Compound & Symmetry & Case & Method & Remark & Specific surface energy [J/m²] \\
\hline
ordered Sb₂Se₀.₅Te₂.₅ (010) & C2/m, monoclinic & 8.5 Å film & PBE & - & 0.23 \\
MnFe₃ (010) & C2/m, monoclinic & 6.0 Å film & PET-OMat-S (machine-learned potential) & - & 2.60 \\
silicon ditelluride (SiTe₂) & I4̄2d, tetragonal & (110) slab, 11.1 Å film & PBEsol & - & 0.47 \\
Cs₂InAlBr₄Cl₂ (100) & I4/mmm, tetragonal & 11.9 Å film & MACE-MPA-0 (machine-learned potential) & doubtful: the cell's symmetry or starting geometry may have kept it from a lower structure & 0.13 \\
TiWCP (112̄0) & R3m, rhombohedral & 9.4 Å film & PBE & doubtful: it includes the strain energy of another functional's geometry & 2.11 \\
L12 CuNi₃ (111) & - & 10.1 Å film & PBEsol & - & 2.16 \\
Cd₅SSe₂Te₂ (112̄0) & R3m, rhombohedral & 8.9 Å film & PET-MAD-S 1.6 (machine-learned potential) & - & 0.29 \\
BaSeS₃ (100) & P2₁/m, monoclinic & 10.9 Å film & PBEsol & - & 0.31 \\